{"formula": "Ba2ZrPbO6", "sg": "Fm-3m", "xc": "TM", "remark": "doubtful: the cell and its end members may not have kept one structure", "energy of mixing from BaZrO3 and BaPbO3 in the Pm-3m structure [meV/atom]": -16.01}